Computed values

MoSSe, sheet / GGA-PBEsol (remark: doubtful) / electron affinity: 3.79 eV
SnMgO2 (P4/nmm) / rev-vdW-DF2 / directionally averaged hole effective mass (harmonic mean): 1.087 m_0
ordered In₀.₅Al₀.₅P₀.₅Sb₀.₃₇₅As₀.₁₂₅ (R3m), under biaxial strain of +1% in the (0001) plane / GGA-PBE / average volume per atom: 27.7 Å³ per atom
Pt₅Ca (P6/mmm) / r²SCAN / density of states within about 0.2 eV of the Fermi energy: 0.550 states/eV per atom
omega-titanium, under biaxial strain of +3% in the (101̄0) plane / GGA-PBE / density of states within about 0.2 eV of the Fermi energy: 1.036 states/eV per atom / strain energy: 21.15 meV/atom / avg. in-plane stress (+ = tension): 6.217 GPa
GeSi2O6 (C222), +1.2% biaxial strain in the (001) plane / CHGNet 0.3.0 (machine-learned potential) / average volume per atom: 15.0 Å³ per atom
NiZrSi₂ (P4/mmm) / GGA-PBE / theoretical electronic band gap: 0.00 eV
YAlO₃ (yttrium orthoaluminate) (R3̄c), +1.5% uniaxial deformation along [0001], cell otherwise fixed / GGA-PBEsol / theoretical electronic band gap: 5.06 eV
AlBNAs (P3m1), lattice parameters set to AlBNP values / DFT-LDA / density of states within about 0.2 eV of the Fermi energy: 0.167 states/eV per atom
rutile (titanium dioxide), under biaxial strain of +2.4% in the (100) plane / Buckingham (force field) / strain energy: 10.79 meV/atom / avg. in-plane stress (+ = tension): 6.965 GPa
PbMgAs₂ (P3m1) / PET-OMAD-S (machine-learned potential) / minimum optical phonon frequency ω_min at the Γ point (imaginary modes negative): 40.83 cm-1
nitratine (sodium nitrate) (R3̄c), under biaxial strain of -1.2% in the (0001) plane / PBE+D3 / strain energy: 0.730 meV/atom / avg. in-plane stress (+ = tension): -0.767 GPa
TaHf₆C₄N₃ (R3m) / PET-OMat-S (machine-learned potential) (remark: without LO-TO splitting) / highest optical phonon frequency at Γ: 682 cm-1
FeAl2O4 (Fd-3m), +1.5% biaxial strain in the (001) plane / GGA-PBEsol / magnetic moment per atom: 0.00 μB per atom
TiSi₃C₄ (P4̄m2), -1.2% [001] uniaxial strain / GGA-PBEsol / cell length a: 3.138 Å / unit cell dimension c: 8.871 Å / density: 3.426 g/cm^3 / mean nearest-neighbour (NN) spacing: 1.903 Å / smallest first-neighbour distance of titanium: 2.005 Å / maximum first-shell Ti–neighbour separation r_max: 2.005 Å
ordered BeS₀.₈Te₀.₂ (I4̄m2) / PET-MAD-S 1.6 (machine-learned potential) / formation energy: -1.03 eV/atom
rock-salt barium sulfide (Fm3̄m), external pressure of 0.5 GPa / r²SCAN / cell length a: 6.399 Å / density: 4.295 g/cm^3 / mean nearest-neighbour (NN) spacing: 3.199 Å / smallest first-neighbour distance of sulfur: 3.199 Å / maximum first-shell S–neighbour separation r_max: 3.199 Å / ΔV/V: -1.067 %; vs experiment: BaS (cubic, Fm-3m) at ambient pressure: density = 4.25 g/cm³ (298 K); BaS (face-centered cubic, Fm-3m) at ambient pressure: a = 6.37 Å
TiAlPbLaO₆ (F4̄3m) / r²SCAN / theoretical minimum direct band gap: 3.059 eV
t-zirconia, under biaxial strain of -3.6% in the (110) plane / GGA-PBE / strain energy: 39.77 meV/atom / avg. in-plane stress (+ = tension): -16.39 GPa
Fe₂Y (P6₃/mmc), non-spin-polarized / WC / theoretical electronic band gap: 0.00 eV
ordered GaP₀.₂₅As₀.₇₅ (R3m), -4.5% uniaxial deformation along [0001], cell otherwise fixed / PW91 / effective mass of electrons: 0.12 m_0; vs experiment: GaP0.25As0.75 (alloy, F-43m): electron mass = 0.15 m_e (5.7e+18 carriers per cm³, 300 K, n-type, reflectivity and Faraday rotation)
LaCuOSe (lanthanum copper oxyselenide) (P4/nmm), biaxially strained by +2% in the (001) plane, cell otherwise fixed / GGA-PBE / minimum optical phonon frequency ω_min at the Γ point (imaginary modes negative): 24.41 cm-1 / one-third of the trace of the high-frequency dielectric tensor: 8.166 / direction-averaged n(0): 2.858
CoTa (Pm3̄m) / DFT-LDA / magnetic moment per atom: 0.00 μB per atom
Sc3InN4 (Pm-3m), at 20 GPa / MACE-MPA-0 (machine-learned potential) / average volume per atom: 10.9 Å³ per atom